orthorhombic In3Al2P4As (Imm2, orthorhombic); PET-MAD-S 1.6 (machine-learned potential); Hill shear modulus 35.17 GPa; modulus of elasticity (Hill average) 90.06 GPa; Poisson's ratio from the Hill-averaged bulk and shear moduli 0.280; Vickers hardness predicted by an empirical model 5.311 GPa; isotropic aggregate V_P 5.281 km/s; transverse acoustic velocity v_T in polycrystalline form 2.917 km/s
tetragonal Ti2Ag5 (I4/mmm, tetragonal); SevenNet-0 (machine-learned potential); Hill shear modulus 18.65 GPa; modulus of elasticity (Hill average) 52.52 GPa; elastic stiffness constant C11 114.8 GPa; elastic stiffness constant C12 76.74 GPa; elastic stiffness constant C13 89.43 GPa; elastic stiffness constant C33 121.6 GPa
trigonal Cu6Ru6NbIr3 (P3m1, trigonal); PET-OMat-S (machine-learned potential); Hill shear modulus 93.13 GPa; modulus of elasticity (Hill average) 244.1 GPa; ω_max(Γ) of the simulation cell 250.7 cm⁻¹; energy relative to the composition-weighted average of Cu3Ru3Ir2 and Cu3Ru3Nb2 in their P-3m1 forms 21.38 meV atom⁻¹; Poisson's ratio from the Hill-averaged bulk and shear moduli 0.311; isotropic aggregate V_P 5.195 km/s
monoclinic Mg2Zn5Hg3S6Se4 (C2, monoclinic); PET-OMat-S (machine-learned potential); Hill shear modulus 21.74 GPa; modulus of elasticity (Hill average) 57.56 GPa; ω_max(Γ) of the simulation cell 323.7 cm⁻¹; energy relative to the composition-weighted average of MgZn4S3Se2 and MgHg4S3Se2 in their I-4m2 forms 2.635 meV atom⁻¹; Poisson's ratio from the Hill-averaged bulk and shear moduli 0.324; isotropic aggregate V_P 4.028 km/s
Mn5Te4 (I4/m); MACE-MPA-0 (machine-learned potential); Hill shear modulus 22.13 GPa; modulus of elasticity (Hill average) 53.54 GPa; elastic stiffness constant C11 46.01 GPa; elastic stiffness constant C12 30.28 GPa; elastic stiffness constant C13 12.33 GPa; elastic stiffness constant C33 75.44 GPa
HfVSn2O8 (Immm); DFT-PBEsol; Hill shear modulus 92.55 GPa; modulus of elasticity (Hill average) 241.8 GPa; ω_max(Γ) of the simulation cell 786.8 cm⁻¹; highest spin magnetic moment among all atomic sites 0.831 μB; energy relative to the composition-weighted average of VSnO4 and HfSnO4 in their Cmmm forms 21.88 meV atom⁻¹; Poisson's ratio from the Hill-averaged bulk and shear moduli 0.307
monoclinic Co2Pt2Ni5 (C2/m, monoclinic); SevenNet-0 (machine-learned potential); Hill shear modulus 67.60 GPa; modulus of elasticity (Hill average) 185.9 GPa; Poisson's ratio from the Hill-averaged bulk and shear moduli 0.375; isotropic aggregate V_P 5.231 km/s; transverse acoustic velocity v_T in polycrystalline form 2.339 km/s; Debye temperature (elastic) 343.5 K
Cu4ZrS4 (I-42m); MACE-MPA-0 (machine-learned potential); Hill shear modulus 35.65 GPa; modulus of elasticity (Hill average) 91.24 GPa; elastic stiffness constant C11 119.5 GPa; elastic stiffness constant C12 42.36 GPa; elastic stiffness constant C13 48.21 GPa; elastic stiffness constant C33 104.7 GPa
SrCaGe (P4/nmm); DFT-PBEsol; Hill shear modulus 19.60 GPa; modulus of elasticity (Hill average) 49.12 GPa; elastic stiffness constant C11 65.59 GPa; elastic stiffness constant C12 4.10 GPa; elastic stiffness constant C13 25.33 GPa; elastic stiffness constant C33 61.04 GPa
orthorhombic LaInAl (Pnma, orthorhombic); SevenNet-0 (machine-learned potential); Hill shear modulus 11.97 GPa; modulus of elasticity (Hill average) 33.48 GPa; Poisson's ratio from the Hill-averaged bulk and shear moduli 0.398
orthorhombic TaAg3Pt5 (Imm2, orthorhombic); PET-OMAD-S (machine-learned potential); Hill shear modulus 68.22 GPa; modulus of elasticity (Hill average) 184.2 GPa; ω_max(Γ) of the simulation cell 189.6 cm⁻¹; Poisson's ratio from the Hill-averaged bulk and shear moduli 0.350; isotropic aggregate V_P 4.113 km/s; transverse acoustic velocity v_T in polycrystalline form 1.975 km/s
orthorhombic MnFe3Co2Ni4 (Pmm2, orthorhombic); DFT (r2SCAN) (remark: doubtful); Hill shear modulus 60.93 GPa; modulus of elasticity (Hill average) 164.4 GPa; ω_max(Γ) of the simulation cell 305.1 cm⁻¹; energy relative to the composition-weighted average of MnFe5Ni4 and MnCo5Ni4 in their Pmmm forms -6.717 meV atom⁻¹; Poisson's ratio from the Hill-averaged bulk and shear moduli 0.349; isotropic aggregate V_P 5.592 km/s
trigonal Sn3SSe5 (P31m, trigonal); PET-MAD-S 1.6+D3(BJ) (machine-learned potential); Hill shear modulus 19.77 GPa; modulus of elasticity (Hill average) 50.38 GPa; elastic stiffness constant C11 109.0 GPa; elastic stiffness constant C12 39.74 GPa; elastic stiffness constant C13 14.59 GPa; elastic stiffness constant C33 36.64 GPa
orthorhombic SrPb2F6 (Immm, orthorhombic); SevenNet-l3i5+D3(BJ) (machine-learned potential); Hill shear modulus 27.11 GPa; modulus of elasticity (Hill average) 71.26 GPa; Poisson's ratio from the Hill-averaged bulk and shear moduli 0.315; isotropic aggregate V_P 3.892 km/s; transverse acoustic velocity v_T in polycrystalline form 2.025 km/s; Debye temperature (elastic) 261.4 K
hexagonal Zr2Zn2GaAl (P-6m2, hexagonal); PET-MAD-S 1.6 (machine-learned potential); Hill shear modulus 71.29 GPa; modulus of elasticity (Hill average) 174.1 GPa; elastic stiffness constant C11 207.8 GPa; elastic stiffness constant C12 64.80 GPa; elastic stiffness constant C13 65.82 GPa; elastic stiffness constant C33 141.7 GPa
HgZn2Te3 (P3m1); Stillinger-Weber (force field); Hill shear modulus 18.12 GPa; modulus of elasticity (Hill average) 48.42 GPa; elastic stiffness constant C11 79.51 GPa; elastic stiffness constant C12 38.39 GPa; elastic stiffness constant C13 33.67 GPa; elastic stiffness constant C33 72.93 GPa
tetragonal Sc10Ag8SnSi (I4/mmm, tetragonal); PET-MAD-S 1.6 (machine-learned potential); Hill shear modulus 26.50 GPa; modulus of elasticity (Hill average) 71.29 GPa; ω_max(Γ) of the simulation cell 246.3 cm⁻¹; energy relative to the composition-weighted average of Sc5Ag4Si and Sc5Ag4Sn in their P4/mmm forms 8.449 meV atom⁻¹; Poisson's ratio from the Hill-averaged bulk and shear moduli 0.345; isotropic aggregate V_P 4.312 km/s
CaCu3Ge4O12 (Im-3); MACE-MPA-0 (machine-learned potential); Hill shear modulus 105.7 GPa; modulus of elasticity (Hill average) 266.6 GPa; elastic stiffness constant C11 325.1 GPa; elastic stiffness constant C12 115.9 GPa; elastic stiffness constant C44 106.5 GPa; Poisson's ratio from the Hill-averaged bulk and shear moduli 0.261
tetragonal BaMg6Al2 (P4/mmm, tetragonal); MACE-MPA-0 (machine-learned potential); Hill shear modulus 18.17 GPa; modulus of elasticity (Hill average) 47.12 GPa; elastic stiffness constant C11 68.18 GPa; elastic stiffness constant C12 14.29 GPa; elastic stiffness constant C13 35.17 GPa; elastic stiffness constant C33 42.91 GPa
rhombohedral BaRh2Zn (R3m, rhombohedral); PET-OMat-S (machine-learned potential); Hill shear modulus 24.72 GPa; modulus of elasticity (Hill average) 66.20 GPa; elastic stiffness constant C11 164.1 GPa; elastic stiffness constant C12 83.92 GPa; elastic stiffness constant C13 14.24 GPa; elastic stiffness constant C33 105.0 GPa
monoclinic LiCu2TaSe3S (Cm, monoclinic); DFT-PBEsol; Hill shear modulus 12.94 GPa; modulus of elasticity (Hill average) 32.75 GPa; ω_max(Γ) of the simulation cell 417.0 cm⁻¹; energy relative to the composition-weighted average of LiCu2TaSe4 and LiCu2TaS4 in their P-42m forms -2.521 meV atom⁻¹; Poisson's ratio from the Hill-averaged bulk and shear moduli 0.266; isotropic aggregate V_P 2.815 km/s
orthorhombic Ni3PtAg2Cu2Al8 (Fmm2, orthorhombic); PET-OMat-S (machine-learned potential); Hill shear modulus 39.27 GPa; modulus of elasticity (Hill average) 105.9 GPa; ω_max(Γ) of the simulation cell 387.3 cm⁻¹; energy relative to the composition-weighted average of Pt2AgCuAl4 and Ni2AgCuAl4 in their Pmm2 forms -4.328 meV atom⁻¹; Poisson's ratio from the Hill-averaged bulk and shear moduli 0.348; isotropic aggregate V_P 4.972 km/s
rhombohedral Nb2WB6 (R-3m, rhombohedral); PET-OMAD-S (machine-learned potential); Hill shear modulus 174.7 GPa; modulus of elasticity (Hill average) 429.2 GPa; ω_max(Γ) of the simulation cell 824.4 cm⁻¹; energy relative to the composition-weighted average of NbB2 and WB2 in their P6/mmm forms -4.862 meV atom⁻¹; Poisson's ratio from the Hill-averaged bulk and shear moduli 0.229; isotropic aggregate V_P 7.444 km/s
Ga3AlP2Sb2 (Pmm2); PET-OMat-S (machine-learned potential); Hill shear modulus 35.85 GPa; modulus of elasticity (Hill average) 89.00 GPa; Poisson's ratio from the Hill-averaged bulk and shear moduli 0.241; Vickers hardness predicted by an empirical model 5.414 GPa